| Crystal | Space group | Theory | Result |
|---|---|---|---|
| ZrCrN2 | P4/mmm | WC | mean density of states in a window of roughly ±0.2 eV centred on EF 0.367 states/eV per atom; average Fermi velocity 5.513 10⁵ m/s; near-EF spin polarization 25.16 %; maximum site-projected spin moment 2.688 μB |
| B2 ZrPd | Pm-3m | WC | mean density of states in a window of roughly ±0.2 eV centred on EF 1.173 states/eV per atom; average Fermi velocity 4.846 10⁵ m/s |
| MnPd2Li | Fm-3m | PBE+D2 | mean density of states in a window of roughly ±0.2 eV centred on EF 0.284 states/eV per atom; average Fermi velocity 6.657 10⁵ m/s; near-EF spin polarization -6.50 %; maximum site-projected spin moment 3.823 μB |
| ordered GaP0.5Sb0.5 | Cm | r²SCAN | mean density of states in a window of roughly ±0.2 eV centred on EF 0.318 states/eV per atom |